monoclinic NiSi3Y3 in C2/m / DFT-r2SCAN / formation energy -0.87 eV/atom
orthorhombic AgErRaTe3 in Cmcm / r2SCAN+rVV10 / distance to the next valence band 0.02 eV
triclinic C2H9CoNO7P2 in P-1 / r2SCAN+U+rVV10 / elastic constant (C24) 6.4 GPa / elastic constant (C25) -6.7 GPa / elastic constant (C26) 5.5 GPa / elastic constant (C34) -8.0 GPa / elastic constant (C35) -6.5 GPa / elastic constant (C36) -1.7 GPa
trigonal LaRh3Y2 in P-3m1 / DFT-r2SCAN / shear modulus 19.5 GPa / Young's modulus 55.1 GPa / Poisson ratio 0.41 / density 8.25 g/cm³ / hydrostatic bulk modulus 106 GPa / universal anisotropy index 0.37